Simulation summary

Cd<sub>2</sub>SeTe [P3m1, trigonal], at 2 GPa / bond-order (force field) / mean atomic volume: 29 A^3/atom
Re3Co3Pt2 [Amm2] / DFT-PBE / electronic density of states near the Fermi level (within about 0.2 eV): 0.847 states/eV per atom / spin polarisation in the vicinity of the Fermi level: -10.07 % / maximum site-projected spin moment: 1.423 μB
monoclinic indium gallium aluminum nitride (In2GaAlN4) [Cm, No. 8], under biaxial strain of +2.4% in the (001) plane / vdW-DF-cx / calculated minimum direct band gap: 0.722 eV
NbCo<sub>3</sub>Li<sub>2</sub>O<sub>8</sub> [P6<sub>3</sub>mc, hexagonal] / DFT-PBE (remark: doubtful) / electron band mass: 4.39 mₑ
zinc-blende CdTe [F-43m], +1% uniaxial strain along [001] / DFT-HSE06 / calculated band gap E<sub>g</sub>: 1.1 eV [observed: unstrained CdTe (β, F-43m): band gap 1.44 eV (300 K)]
Cs<sub>2</sub>BrI [P4/mmm, tetragonal] / DFT-PBEsol / calculated band gap E<sub>g</sub>: 4.0 eV
Re<sub>4</sub>Se<sub>5</sub>Te<sub>3</sub> [P3m1, trigonal] / PBE+D3(BJ) / E<sub>f</sub>: 0.0 eV/atom
NbTaVC<sub>3</sub> [P-3m1, trigonal], P-3m1 order with 33% unlike pairs / PET-MAD-S 1.6 (machine-learned potential) / v<sub>t</sub> (polycrystal): 4.049 km/s / Θ<sub>D</sub> (elastic): 610.7 K
Al<sub>5</sub>CuS<sub>8</sub> [F-43m, cubic] / DFT-PBE / lattice constant a: 10.03 angstrom / mass per unit volume: 2.994 g/cm3 / avg. NN distance r<sub>NN</sub>: 2.324 angstrom [observed: Cu0.5Al2.5S4 (alloy, spinel, Fd-3m): density 3.06 g/cm³ (X-ray density)]
Pb<sub>5</sub>STe<sub>4</sub> [I4/mmm, tetragonal], +1.5% biaxial strain in the (001) plane / DFT-r2SCAN / directional harmonic mean hole mass ⟨1/m<sub>h</sub>*⟩⁻¹: 0.143 mₑ / strain energy per atom: 5.454 meV per atom / avg. in-plane stress (+ = tension): 1.695 GPa
NaCl-type HfC, -1% uniaxial strain along [001] / DFT-PBE / softest optical mode frequency at q = 0 (negative if unstable): 420.0 cm⁻¹
SrSnO3 [Imma] / DFT-PBE / E<sub>f</sub>: -2.2 eV/atom